Calculated properties

formula & system & method & remark & ¹⁷O C_Q [MHz] \\
\hline
amorphous Ga-Zn-O with Ga:Zn = 5:1 & O atom (bonded to 2 Ga and 1 Zn at 1.80 to 2.05 Å), defect-free, quenched sample 6 & HSE06 on r2SCAN geometries & such values missed their lab check; a learned potential made the glass; the sign means little, as η is near 1 & 5.63 \\
amorphous indium gallium zinc oxide with an atomic ratio of In:Ga:Zn = 1:1:4 & O atom (bonded to 1 In, 1 Ga and 1 Zn; 3.24 Å from the defect) at an O vacancy holding two H (charge +2; as one H on metal and a hydroxyl; the missing O was bonded to 1 In, 1 Ga and 2 Zn; nearest metals Ga at 1.9 Å, Zn at 2.0 Å, In at 2.6 Å, Ga at 3.3 Å and Zn at 3.5 Å) & HSE06 on r2SCAN geometries & such values missed their lab check; a learned potential made the glass; the structure isn't a minimum in HSE06 & 5.13 \\